r2SCAN+rVV10 run on antipolar orthorhombic (Pbca) HfO2 with W on 6.25% of the cation sites and compensating vacancies on 3.12% of the cation sites, stress-free, one quasi-random Hf29W2O64 cell (remark: not checked against measurements) finished: shortest pseudocubic lattice parameter = 4.974 Å, intermediate pseudocubic lattice constant = 5.038 Å, max(apc, bpc, cpc) = 5.207 Å
DFT-LDA run on tetragonal (P42/nmc) HfO2 co-doped with Al on 12.5% and Ge on 6.25% of the cation sites, with compensating vacancies on 3.12% of the O sites, fully relaxed, single Hf26Al4Ge2O62 SQS (remark: not checked against measurements; the tetragonal cell is distorted, and is tetragonal only on average) finished: shortest pseudocubic lattice parameter = 4.959 Å, intermediate pseudocubic lattice constant = 4.981 Å, max(apc, bpc, cpc) = 5.085 Å
DFT-LDA run on HfO2 in the tetragonal P42/nmc structure with Ca replacing 3.12% of the cations, charge-balanced by vacancies on 1.56% of the O sites, coherent with the (111) plane of the polar phase at +2% biaxial strain, in its own most stable orientation, one SQS supercell (Hf31CaO63) (remark: not checked against measurements; the tetragonal cell is distorted, and is tetragonal only on average) finished: shortest pseudocubic lattice parameter = 5.040 Å, intermediate pseudocubic lattice constant = 5.059 Å, max(apc, bpc, cpc) = 5.140 Å
DFT-LDA run on polar Pca2₁ HfO2 containing Ba on 3.12% of cation sites together with compensating O-site vacancies on 1.56% of O sites, coherent with the (111) plane of the polar phase at +3% biaxial strain, in its own most stable orientation, one SQS supercell (Hf31BaO63) (remark: not checked against measurements) finished: shortest pseudocubic lattice parameter = 5.044 Å, intermediate pseudocubic lattice constant = 5.070 Å, max(apc, bpc, cpc) = 5.268 Å
r2SCAN+rVV10 run on HfO2 in the tetragonal P42/nmc structure with Er replacing 12.5% of the cations, charge-balanced by vacancies on 3.12% of the O sites, fully relaxed, single Hf28Er4O62 SQS (remark: not checked against measurements; the tetragonal cell is distorted, and is tetragonal only on average) finished: shortest pseudocubic lattice parameter = 5.099 Å, intermediate pseudocubic lattice constant = 5.102 Å, max(apc, bpc, cpc) = 5.121 Å
r2SCAN+rVV10 run on tetragonal polymorph of ZrO2 (P42/nmc) with 6.25% of its cation sites taken by Y and 6.25% by Ta, fully relaxed, single Zr28Y2Ta2O64 SQS (remark: not checked against measurements) finished: shortest pseudocubic lattice parameter = 5.089 Å, intermediate pseudocubic lattice constant = 5.100 Å, max(apc, bpc, cpc) = 5.206 Å
r2SCAN+rVV10 run on Ce-doped tetragonal HfO2 (P42/nmc) with 25% of the cation sites substituted, fully relaxed, single Hf24Ce8O64 SQS (remark: the tetragonal cell is distorted, and is tetragonal only on average) finished: shortest pseudocubic lattice parameter = 5.154 Å, intermediate pseudocubic lattice constant = 5.155 Å, max(apc, bpc, cpc) = 5.271 Å
r2SCAN+rVV10 run on antipolar orthorhombic (Pbca) HfO2 co-doped with 12.5 cat.% Ga and 12.5 cat.% Ta, fully relaxed, single Hf24Ga4Ta4O64 SQS (remark: not checked against measurements) finished: shortest pseudocubic lattice parameter = 4.945 Å, intermediate pseudocubic lattice constant = 5.011 Å, max(apc, bpc, cpc) = 5.168 Å
r2SCAN+rVV10 run on silicon-doped ZrO2 in the polar Pca2_1 phase, Si on 6.25% of cation sites, coherent with the (001) plane of the polar phase at +3% biaxial strain, in its own most stable orientation, one SQS supercell (Zr30Si2O64) (remark: not checked against measurements; the best-oriented polar phase is strongly distorted) finished: shortest pseudocubic lattice parameter = 4.973 Å, intermediate pseudocubic lattice constant = 5.200 Å, max(apc, bpc, cpc) = 5.465 Å
r2SCAN+rVV10 run on Ti-substituted Pbca HfO2 (antipolar orthorhombic), Ti/(all cations) = 6.25%, fully relaxed, single Hf30Ti2O64 SQS (remark: not checked against measurements) finished: shortest pseudocubic lattice parameter = 4.972 Å, intermediate pseudocubic lattice constant = 5.033 Å, max(apc, bpc, cpc) = 5.204 Å
r2SCAN+rVV10 run on monoclinic (P21/c) HfO2, clamped to the polar phase's (101) plane at 0% biaxial strain, in its own lowest orientation (remark: not checked against measurements; the monoclinic phase is strongly distorted) finished: shortest pseudocubic lattice parameter = 5.019 Å, intermediate pseudocubic lattice constant = 5.139 Å, max(apc, bpc, cpc) = 5.503 Å
r2SCAN+rVV10 run on Hf0.5Zr0.5O2:Ga,Nb (12.5 and 12.5 cat%, respectively) in the monoclinic P21/c phase, fully relaxed, single Hf12Zr12Ga4Nb4O64 SQS (remark: not checked against measurements) finished: shortest pseudocubic lattice parameter = 5.068 Å, intermediate pseudocubic lattice constant = 5.103 Å, max(apc, bpc, cpc) = 5.305 Å
DFT (PBEsol) run on non-polar orthorhombic (Pbcn) Hf0.5Zr0.5O2 with S on 3.12% of the anion sites, fully relaxed, single Hf16Zr16O62S2 SQS (remark: not checked against measurements) finished: shortest pseudocubic lattice parameter = 4.990 Å, intermediate pseudocubic lattice constant = 5.219 Å, max(apc, bpc, cpc) = 5.700 Å
HSE06 hybrid DFT run on tetragonal (P42/nmc) HfO2 co-doped with Gd on 6.25% and Ce on 3.12% of the cation sites, with compensating vacancies on 1.56% of the O sites, fully relaxed, single Hf29Gd2CeO63 SQS (remark: not checked against measurements; the tetragonal cell is distorted, and is tetragonal only on average) finished: shortest pseudocubic lattice parameter = 5.113 Å, intermediate pseudocubic lattice constant = 5.114 Å, max(apc, bpc, cpc) = 5.195 Å
DFT-LDA run on tetragonal (P42/nmc) HfO2 with In on 12.5% of the cation sites and compensating vacancies on 3.12% of the O sites, stress-free, one quasi-random Hf28In4O62 cell (remark: not checked against measurements; the tetragonal cell is distorted, and is tetragonal only on average) finished: shortest pseudocubic lattice parameter = 5.031 Å, intermediate pseudocubic lattice constant = 5.038 Å, max(apc, bpc, cpc) = 5.078 Å
DFT (PBEsol) run on antipolar orthorhombic (Pbca) HfO2 with Ce on 6.25% of the cation sites, with the dopants filling adjacent cation planes in turn, normal to the polar phase's c axis, no external stress, supercell composition Hf30Ce2O64 finished: shortest pseudocubic lattice parameter = 5.023 Å, intermediate pseudocubic lattice constant = 5.071 Å, max(apc, bpc, cpc) = 5.236 Å
r2SCAN+rVV10 run on Hf0.5Zr0.5O2:Gd,Nb (12.5 and 12.5 cat%, respectively) in the monoclinic P21/c phase, fully relaxed, single Hf12Zr12Gd4Nb4O64 SQS (remark: not checked against measurements) finished: shortest pseudocubic lattice parameter = 5.127 Å, intermediate pseudocubic lattice constant = 5.247 Å, max(apc, bpc, cpc) = 5.279 Å
r2SCAN meta-GGA run on ZrO2 + 3.12 at.% Cd (cation basis), orthorhombic Pbca, antipolar, with 1.56% of O sites empty to balance the dopant charge, fully relaxed, single Zr31CdO63 SQS (remark: not checked against measurements) finished: shortest pseudocubic lattice parameter = 5.046 Å, intermediate pseudocubic lattice constant = 5.117 Å, max(apc, bpc, cpc) = 5.273 Å
DFT-LDA run on HfO2 with the monoclinic P21/c structure, Co acceptors on 6.25% of the cation sublattice, O-site vacancies (3.12%) providing charge compensation, fully relaxed, single Hf30Co2O62 SQS (remark: not checked against measurements) finished: shortest pseudocubic lattice parameter = 5.058 Å, intermediate pseudocubic lattice constant = 5.115 Å, max(apc, bpc, cpc) = 5.222 Å
DFT-LDA run on polar Pca2₁ ZrO2 containing Gd on 6.25% of cation sites together with compensating O-site vacancies on 1.56% of O sites, coherent with the (001) plane of the polar phase at +3% biaxial strain, in its own most stable orientation, one SQS supercell (Zr30Gd2O63) (remark: not checked against measurements) finished: shortest pseudocubic lattice parameter = 4.936 Å, intermediate pseudocubic lattice constant = 5.194 Å, max(apc, bpc, cpc) = 5.372 Å
DFT-LDA run on titanium-doped HfO2 in the polar Pca2_1 phase, Ti on 6.25% of cation sites, coherent with the (111) plane of the polar phase at +3% biaxial strain, in its own most stable orientation, one SQS supercell (Hf30Ti2O64) (remark: not checked against measurements) finished: shortest pseudocubic lattice parameter = 5.019 Å, intermediate pseudocubic lattice constant = 5.024 Å, max(apc, bpc, cpc) = 5.250 Å
HSE06 hybrid DFT run on Hf0.5Zr0.5O2 with the monoclinic P21/c structure, Y acceptors on 12.5% of the cation sublattice, O-site vacancies (3.12%) providing charge compensation, fully relaxed, single Hf14Zr14Y4O62 SQS (remark: not checked against measurements) finished: shortest pseudocubic lattice parameter = 5.182 Å, intermediate pseudocubic lattice constant = 5.209 Å, max(apc, bpc, cpc) = 5.334 Å
DFT-LDA run on HfO2 with the monoclinic P21/c structure, Sr acceptors on 3.12% of the cation sublattice, O-site vacancies (1.56%) providing charge compensation, coherent with the (111) plane of the polar phase at -1% biaxial strain, in its own most stable orientation, one SQS supercell (Hf31SrO63) (remark: not checked against measurements; the monoclinic phase is strongly distorted) finished: shortest pseudocubic lattice parameter = 5.007 Å, intermediate pseudocubic lattice constant = 5.110 Å, max(apc, bpc, cpc) = 5.315 Å
r2SCAN+rVV10 run on HfO2 in the tetragonal P42/nmc structure with Mg replacing 3.12% of the cations, charge-balanced by vacancies on 1.56% of the O sites, coherent with the (001) plane of the polar phase at +1% biaxial strain, in its own most stable orientation, one SQS supercell (Hf31MgO63) (remark: not checked against measurements; the tetragonal cell is distorted, and is tetragonal only on average) finished: shortest pseudocubic lattice parameter = 5.039 Å, intermediate pseudocubic lattice constant = 5.065 Å, max(apc, bpc, cpc) = 5.275 Å